Calculated properties

formula & symmetry & functional & bulk modulus [GPa] \\
\hline
Hf₂TiCN₂ & P3m1, trigonal & r2SCAN & 257 \\